Simulation summary

bare W(110) vs. a-SiO2 (4.1 OH/nm²), initial uptake of tetraisopropoxohafnium after the inhibitor acetic acid (100 Pa; a full layer wherever it stays), precursor partial pressure 10 Pa
functional: transition-state theory on rev-vdW-DF2//r2SCAN+rVV10 (no better than guessing on published processes)
remark: this method missed its lab check on sticking probabilities; first steps on ideal surfaces, not a film's selectivity; one patch of a glass that a learned potential made; the slab has a lower form; this approach missed its lab check on selectivity; uptake on SiO2 is rough; uptake on W(110) is rough
log10 of the ratio of the uptake rate on W(110) to that on SiO2 at 150 °C: -49.6